Computed values

Compound  Case  Functional  Remark  log10 of the first-order rate constant (s⁻¹) for crossing the reaction barrier at 25 °C  log10 of the first-order rate constant (s⁻¹) for crossing the reaction barrier at 250 °C  log10 of the first-order rate constant (s⁻¹) for crossing the reaction barrier at 600 °C
Si(110), with one H on each top Si atom  etch step (*Si)(*SiH)SiCl2 → the surface without it + SiCl2(g) (SiCl2 leaving; once the site has reacted with 1 HCl), 1.25 nm² cell  transition-state theory on r2SCAN+rVV10  this method missed its lab check on barriers  -13.2  -1.5  4.7